At the PBE0-D3(BJ)//ωB97X-D3(BJ) level, the dissociative attachment process e + AsOCl → Cl⁻ + AsO in the gas phase (remark: not checked against measurements) shows a 0 K thermochemical threshold energy of -0.04 eV.

At the RPBE level, the Σ3 (111)[11̄0] symmetric tilt CSL boundary in CsCl-type NiAl with Al substituted by Cl (one solute atom per 0.57 nm²) (remark: not checked against measurements) shows a Rice-Wang ΔW_sep per solute, no solute migration to a better surface site after cleavage (< 0 embrittling) of -3.56 eV.

At the HSE06 level, a C-for-Si substitution adjacent to an O self-interstitial (C_Si–Oᵢ) in low quartz (SiO₂) (charge +1, spin 1/2, about C1 symmetry, nucleus: Si with 4 O at 1.60 to 1.61 Å, 3.51 Å from the atom with the most spin) (remark: the isotropic part lacks core polarization) shows a smallest-magnitude principal value of the ²⁹Si hyperfine tensor of -0.38 MHz, a ²⁹Si principal hyperfine coupling constant (intermediate in magnitude) of 0.57 MHz and a largest-magnitude principal value of the ²⁹Si hyperfine tensor of 0.64 MHz.

According to r2SCAN, a Ti interstitial defect (Tiᵢ) in monoclinic HfO₂ (net spin 1 μB at charge +1 and 0 μB at charge 0) (remark: the spin is unsure; the host also self-traps holes; such values missed their lab check) has an emission FWHM at 0 K for hole capture in charge state 0 of 0.45 eV.

According to r2SCAN + dilute-defect thermodynamics, an Al antisite on the Ti site (AlTi) in TiAl₂ [Cmmm] (with the a axis shorter than b) (remark: not checked against measurements; uses lower magnetic states in which it wasn't relaxed) has an apparent defect formation energy at 300 °C, stoichiometric composition of 1.16 eV, an effective formation energy at 300 °C with 0.2 at.% excess Al of 0.00 eV and an effective formation energy at 300 °C with 0.2 at.% excess Ti of 2.33 eV.

At the ωB97M-V//ωB97X-D3(BJ) level, the gas-phase dissociation PH2(tBu) → PH2 + tBu (remark: not checked against measurements) shows a ΔE_diss(0 K) of 2.79 eV.

At the rev-vdW-DF2 level, Al(CH₂CHCH₂)(C₂H₅)* → Al(CH₂CHCH₂)* + C₂H₅* on Al/Rh-terminated RhAl(110) (remark: this method puts whole depositions too far uphill; a bond is so stretched that an adsorbate may be little more than its pieces) shows a Δ_rE for separately adsorbed species of 0.58 eV.

According to HSE06-D3(BJ) on r2SCAN+rVV10 geometries, an antiparallel bilayer of H-WTe2 on H-MoTe2 in AbA CbC stacking (sites lettered from the bottom, anions in capitals, strained to a common lattice) (remark: not checked against measurements; sensitive to the layer spacing, which this method didn't relax) has an energy difference ΔE with respect to the AbA BaB stacking order of 72.77 meV per unit cell.

According to RPBE, WSi₂ [I4/mmm] (C11b structure, in tension along [100], other stresses relaxed) has a Cauchy stress at 1% tensile strain of 3.66 GPa, a Cauchy stress at 2.5% tensile strain of 8.75 GPa, a Cauchy stress at 5% tensile strain of 16.3 GPa, a Cauchy stress at 7.5% tensile strain of 22.7 GPa, a Cauchy stress at 10% tensile strain of 28.2 GPa and a Cauchy stress at 12.5% tensile strain of 32.5 GPa.

According to HSE06-D3(BJ)//r2SCAN+rVV10, the reaction O-H* + RuCp2 → O-Ru(C5H5)* + CpH (RuCp2 = bis(cyclopentadienyl)ruthenium) on hydroxylated (1̄11) surface of monoclinic ZrO₂, with 4.5 bridging OH groups per nm² (1.33 nm² cell) (remark: r2SCAN+rVV10 missed its lab check on barriers) has an activation energy E_a referenced to the adsorbed state of 2.28 eV and an apparent activation energy relative to the separated reactants of 1.21 eV.

At the PBE0-D3(BJ)/SMD//B3LYP-D4 level, Si–F hydrolysis of Si(OH)₂F-F (aqueous, HF-assisted) (3 further explicit waters, etchant at 1 mol/L, associative path) (remark: this method missed its lab check) shows a free energy of the pre-reaction complex with respect to the isolated reactants at 25 °C of 8.9 kJ/mol, a ΔG‡(TS1) vs. separated reactants (Si–O formation + H transfer, 25 °C) of 37.5 kJ/mol, a ΔG(INT) vs. separated reactants (adduct, 25 °C) of 26.0 kJ/mol, a relative Gibbs energy of TS2 at 25 °C (Si-F cleavage and 4 H transfers, separated reactants set to zero) of 57.2 kJ/mol and a Gibbs free energy change from the separated reactants to the product complex at 25 °C of 29.2 kJ/mol.

At the r2SCAN level, an In atom (with a share of the trapped electrons; neighbours O at 2.14, 2.18 and 2.31 Å; nearest metal Ga at 2.70 Å; 3.66 Å from the defect) at interstitial H (charge -1; as a hydroxyl; nearest metals In at 2.6 Å, In at 2.8 Å, Ga at 2.9 Å, Ga at 3.0 Å and Ga at 3.4 Å) in amorphous indium-gallium oxide (1:2 In:Ga) (remark: a learned potential made the glass; metals trap two of the electrons, and in HSE06 such forms are almost never as stable as charge +1) shows an additional s electron count in the atom's sphere compared with its defect-free value of 0.17.